Task: estimate the rigid-ion Morse (force field) result for Sr3CaZr4O12 (Pm).
Answer: volume per atom 13.8 A^3/atom

Q: What does DFT-PBEsol give for a (0001)-oriented hexagonal Ta3Te4 surface (P6_3/m, hexagonal) (d_slab = 3.6 Å)?
A: The surface energy σ is 0.58 J/m2.

Q: What does r2SCAN+rVV10 give for a (110)-oriented cubic TiVCoAl surface (F-43m, cubic) (d_slab = 6.3 Å) (remark: doubtful)?
A: The magnetic moment per atom is 0.75 μ_B/atom.

Q: What does DFT (r2SCAN) give for a (100)-oriented tetragonal Sc4FeRh3 surface (I4/mmm, tetragonal) (d_slab = 11.2 Å) (remark: doubtful: the cell isn't fully relaxed)?
A: The density of states N(E) averaged over approximately EF ± 0.2 eV is 0.676 states/eV per atom, the degree of spin polarisation around EF is -14.97 % and the largest local spin magnetic moment μ_spin is 2.911 μB.

Q: What does MS-B86bl give for a (100)-oriented CaBe2Ge2-type SrPd2Sb2 surface (d_slab = 6.9 Å)?
A: The WF is 3.81 eV.

Task: estimate the DFT-PBEsol result for a (100)-oriented orthorhombic BaPd2Al5 surface (Immm, orthorhombic) (d_slab = 10.4 Å).
Answer: WF 3.92 eV

Q: What does optB88-vdW give for H_i^{×} in monoclinic In5Sn2 (C2/m, monoclinic) (indium-rich, 28 atoms/cell) (remark: doubtful: it includes the strain energy of another functional's geometry)?
A: The ΔEf is 1.10 eV.

Q: What does DFT (r2SCAN) give for Ga substituting for Al (site 6 of 6) in PtNiCu2Al6 (P3m1) (1 in 24) (remark: doubtful)?
A: The density of states N(E) averaged over approximately EF ± 0.4 eV is 0.184 states/eV per atom.

Q: What does DFT (r2SCAN) give for Ba_i^{×} in cubic Ba2ScZrO6 (Fm-3m, cubic) (supercell size: 30 atoms)?
A: The maximum atomic displacement in the host lattice is 0.639 Å.

Q: What does DFT (r2SCAN) give for a (100)-oriented orthorhombic BaCuSnSb surface (Cmcm, orthorhombic) (d_slab = 11.8 Å)?
A: The density of states N(E) averaged over approximately EF ± 0.2 eV is 0.499 states/eV per atom.

Task: estimate the WC result for a thin (10-10)-oriented layer of YZn2Ga (ca. 7 Å thick, in the ordered crystal's own setting, outermost Y sites occupied by La).
Answer: calculated Eg 0.00 eV

Q: What does MS1 give for Re_Mo (next to 2 Mo, 8 Pt and 2 W) in monoclinic ordered W0.5Mo0.5Pt (Pm, monoclinic) (1 of 8 replaced) (remark: doubtful: it includes the strain energy of another functional's geometry)?
A: The substitution energy E_sub is 0.32 eV.

Task: estimate the DFT (r2SCAN) result for a (100)-oriented tetragonal PtAu3 surface (I4/mmm, tetragonal) (d_slab = 8.2 Å).
Answer: WF 5.29 eV

Q: What does hybrid DFT (HSE06) give for As substituting for Sb in KBi2SbO6 (R3) (1 in 4)?
A: The mean distance between the dopant and its 6 nearest neighbours is 1.869 Å.

Task: estimate the DFT (r2SCAN) result for a (010)-oriented monoclinic VNiGe surface (P2_1/m, monoclinic) (d_slab = 10.1 Å).
Answer: WF 4.64 eV

Task: estimate the PET-OMat-S (machine-learned potential) result for tetragonal Y4RuNi3 (P4/mmm, tetragonal).
Answer: K0 87 GPa

Task: estimate the r2SCAN+SOC result for Cd substituting for Zn in La13Zn2 (P-1) (1 in 4).
Answer: density of states N(E) averaged over approximately EF ± 0.4 eV 1.295 states/eV per atom

Q: What does DFT (LDA) give for a (110)-oriented tetragonal CoNiCu3Al5 surface (P4mm, tetragonal) (d_slab = 4.1 Å)?
A: The density of states N(E) averaged over approximately EF ± 0.2 eV is 0.527 states/eV per atom and the largest local spin magnetic moment μ_spin is 0.000 μB.

Q: What does hybrid DFT (HSE06) give for orthorhombic TlFeBr4 (Pnna, orthorhombic) (remark: not the ground state)?
A: The E_f is -0.96 eV/atom.

Q: What does rVV10 give for a sheet of Ca2PbI6 (P-31m) (3 layers)?
A: The hole eff. mass (directional harmonic avg.) is 8.907 mₑ.

Task: estimate the DFT (LDA) result for the (001) surface of SnTe3 (P4/nmm) (12.9 Å film).
Answer: WF 5.20 eV

Q: What does PBEsol+DMFT give for Fe3WB4 (Pc)?
A: The largest paramagnetic-state d-shell local moment at long times is 1.156 μB, the maximum instantaneous local moment of a d shell is 2.003 μB and the quasiparticle mass renormalisation is 2.840.

Q: What does DFT (r2SCAN) give for Ba substituting for La in La2ScIr4Ga3 (C222) (1 in 6)?
A: The density of states N(E) averaged over approximately EF ± 0.4 eV is 0.506 states/eV per atom.

Q: What does DFT (r2SCAN) give for Se_O (next to 4 La) in monoclinic La3AgO6 (P2/m, monoclinic) (8.33% Se doping)?
A: The length of lattice vector a is 4.117 Å, the b-axis lattice constant is 5.890 Å, the c-axis length is 7.138 Å, the mean distance between the dopant and its 4 nearest neighbours is 2.771 Å and the relative change in volume per atom is 8.195 %.

Q: What does DFT (r2SCAN) give for Se_Te (site 3 of 3) in triclinic Sc5SiTe5 (P-1, triclinic) (1 of 15 replaced)?
A: The substitution energy E_sub is -0.77 eV.

Q: What does DFT-PBEsol give for a (11-20)-oriented trigonal Co4NiCu surface (P3m1, trigonal) (d_slab = 7.4 Å)?
A: The magnetic moment per atom is 1.25 μ_B/atom.

Task: estimate the hybrid DFT (HSE06) result for the (11-20) surface of YSeF (P63/mmc) (3.9 Å film).
Answer: calculated Eg 2.39 eV

Q: What does DFT-PBEsol give for Sn substituting for Si (site 4 of 4) in WSi4C5 (R3m) (1 in 16) (remark: doubtful: the cells may differ in a second way, such as a distortion that only some of them made, so their differences needn't come from the stated change)?
A: The density of states N(E) averaged over approximately EF ± 0.4 eV is 0.235 states/eV per atom.

Task: estimate the r2SCAN+D3(BJ) result for Nb_Sn (next to 4 S and 2 Te) in a sheet of ordered SnS1.5Te0.5 (1 of 12 replaced) (remark: doubtful).
Answer: substitution energy E_sub -0.89 eV

Task: estimate the hybrid DFT (HSE06) result for Ge_Au^{×} in rhombohedral CaAuAl4Ge2 (R-3m, rhombohedral) (32-atom supercell, elemental reference states) (remark: doubtful: it includes the strain energy of another functional's geometry).
Answer: ΔEf 1.74 eV

Q: What does DFT-PBEsol give for a (010)-oriented orthorhombic Ca3Zn surface (Pnma, orthorhombic) (d_slab = 9.9 Å)?
A: The density of states N(E) averaged over approximately EF ± 0.2 eV is 1.149 states/eV per atom.

Task: estimate the PET-MAD-S 1.6 (machine-learned potential) result for a (11-20)-oriented rhombohedral SrMg2Rh surface (R3m, rhombohedral) (d_slab = 4.6 Å).
Answer: surface energy σ 0.64 J/m2